At the PBE level, CLYC (Cs2LiYCl6) (pressurized to 3 GPa) shows a static dielectric constant of 8.2.
At the PBEsol level, MgBe2P2 (space group P-3m1) shows a static dielectric constant of 16.9.
According to PBEsol, HfZrO4 (space group Cmmm) has a static dielectric constant of 30.3. As measured, Hf0.5Zr0.5O2 (alloy, Pca21) has a static permittivity of 36 (10 nm film, 1 kHz, zero bias, oxygen-rich (10 s ozone dose), ferroelectric, small-signal capacitance).
According to r2SCAN, Cs4HfGeCl12 (space group R-3m) has a static dielectric constant of 5.5.
According to PBEsol, α-NaH2N (space group Fddd) (+4.5% axial strain along [001] at fixed cross-section) has a static dielectric constant of 5.5.
At the PBE level, LaCuOSe (space group P4/nmm) (-1% biaxial strain in the (001) plane) shows a static dielectric constant of 21.6.
At the PBEsol level, LaH3O3 (space group P63) (in the YH3O3 lattice) shows a static dielectric constant of 11.2.
At the PBE level, MgCdZn2O4 (space group Amm2) (+1.5% axial strain along [010] at fixed cross-section) (remark: doubtful) shows a static dielectric constant of 9.9.
According to PBE, MgS (space group Fm-3m) (in the MgSe lattice) has a static dielectric constant of 53.2. In experiments on unstrained MgS (rock salt, Fm-3m), the static permittivity is 11.
At the PBE+D3(BJ) level, AlCl3 (space group C2/m) (at 1 GPa) shows a static dielectric constant of 5.7.
According to PBEsol, LaScO3 (space group P3m1) has a static dielectric constant of 23.7. In the lab, LaScO3 (Pnma) shows a static permittivity of 30 (298 K).
At the PBE level, MgCdSn2O6 (space group R3) (pressurized to 16 GPa) shows a static dielectric constant of 10.4.
At the PBE level, Sc2GaN3 (space group Immm) shows a static dielectric constant of 122.4.
According to PBE, AlB2N3 (space group Imm2) has a static dielectric constant of 9.0.
At the PBEsol level, Ga3AlN4 (space group P-43m) (under biaxial strain of +1% in the (001) plane) shows a static dielectric constant of 10.0.
At the PBEsol level, ZrPtGe (space group F-43m) shows a static dielectric constant of 20.8.
According to PBEsol, MgS2 (space group R-3m) (shear strain of +3% between the [0001] and [1-100] directions) (remark: doubtful) has a static dielectric constant of 9.2.
According to PBEsol, CdInAlO4 (space group R3m) (under biaxial strain of +1.5% in the (0001) plane) (remark: doubtful) has a static dielectric constant of 10.9.
According to PBE, MgCd2Zn2S5 (space group R3m) (pressurized to 2 GPa) has a static dielectric constant of 8.8.
According to PBEsol, Al2PAs (space group R3m) has a static dielectric constant of 11.0.
At the PBE level, YSc2InN4 (space group I-4m2) (remark: doubtful) shows a static dielectric constant of 83.0.
At the PBE level, fluorite-type SiO2 (space group Fm-3m) shows a static dielectric constant of 46.9. Experimentally, SiO2 (phase not stated) has a static permittivity of 3.9.
According to PBEsol, Al3GaP4 (space group Cm) (+3.6% uniaxial strain along [010], other dimensions held) has a static dielectric constant of 11.5.
According to PBEsol, Cs2NaInCl6 (space group Fm-3m) has a static dielectric constant of 8.6.